DFT results

[PBEsol] Ruddlesden–Popper SRO327 (#68): D(E) averaged from about 0.4 eV below to about 0.4 eV above EF = 0.437 states/eV per atom, DOS spin polarization near EF = -24.64 %, maximum site-projected spin moment = 1.088 μ_B
[r2SCAN] MoCr4Ir (#216): a-axis length = 6.681 Å
[PBEsol] Pd2AgSn4 (#166), (10-11) slab, d_slab = 3.7 Å: work function = 4.3 eV
[HSE06] Ra2TeH2 (I4/mmm): calculated electronic band gap = 2.5 eV
[r2SCAN] LiSb3O4Cl2 (#38), (110) slab, d_slab = 3.7 Å: EA = 2.5 eV
[rev-vdW-DF2] Nb6WZn (I4/mmm), Cu substituting for Zn, 1 in 4 (remark: doubtful: it includes the strain energy of another functional's geometry): energy of substitution = 0.2 eV
[HISS] GdLuO3 (#62), (001) slab, d_slab = 5.6 Å: magnetic moment = 1.4 μB/atom
[vdW-DF-cx] delta-Pd2Al3, Cu_{Pd}, 1 of 18 replaced: D(E) averaged from about 0.4 eV below to about 0.4 eV above EF = 0.239 states/eV per atom
[PBEsol] Sr2AgCu3As4 (#115), neutral V_{As} (site 2 of 3), 30-atom supercell: D(E) averaged from about 0.4 eV below to about 0.4 eV above EF = 0.327 states/eV per atom
[vdW-DF3-opt2] Ga6NAs4Sb (#8), neutral V_{As} (site 2 of 4), 36-atom supercell: D(E) averaged from about 0.4 eV below to about 0.4 eV above EF = 0.139 states/eV per atom
[r2SCAN] orthorhombic zinc germanium dinitride (#33), Ag_{Zn}, 1 of 8 replaced: energy of substitution = 3.8 eV
[MVS] Mg6ZnInGa (#190): D(E) averaged from about 0.4 eV below to about 0.4 eV above EF = 0.312 states/eV per atom
[HSE06] Ag4SiSe4 (Cm), (010) surface, 4.4 Å film: calculated electronic band gap = 0.0 eV
[DD-r2SCANH] MgCdZn6O8 (#6): calculated widest gap in the density of states around EF = 3.272 eV, calculated electronic gap between occupied and empty levels = 3.272 eV
[OFR2] BaPdIn (C2/m): calculated electronic band gap = 0.0 eV
[r2SCAN] Ti2Te (#139), neutral H_{i}, 27-atom supercell: D(E) averaged from about 0.4 eV below to about 0.4 eV above EF = 0.787 states/eV per atom